Calculated properties

r2SCAN molecular dynamics run on (2×1)-O phase on Mo(110), with half a monolayer of O in threefold hollow sites, one impact of a neutral 25 eV Ar atom, incident along the normal, on a line that passes 0.97 Å from Mo 0.1 Å below the top and 1.70 Å from Mo at the top, slab at 0 K (remark: not checked against measurements; one trajectory, not a mean) finished: reflected Ar kinetic energy = 7.45 eV, energy ratio E1/E0 of the scattered Ar projectile = 29.8 %, Ar reflection angle (from the surface normal) = 27 deg, deflection angle of the reflected Ar from its incoming direction = 153 deg
rev-vdW-DF2 run on solid Zr(C5H5)2(CH6B)Cl (CH6B has SMILES [BH3-]C), crystalline molecular solid, P21/c symmetry, primitive-cell Z = 8 finished: average Zr–Cl bond length = 2.503 Å, average Zr–C bond length = 2.513 Å, average Zr–B bond length = 2.567 Å, shortest intermolecular C···C distance = 3.06 Å, shortest intermolecular H···H distance = 1.99 Å, closest approach of boron and hydrogen atoms in different molecules = 2.73 Å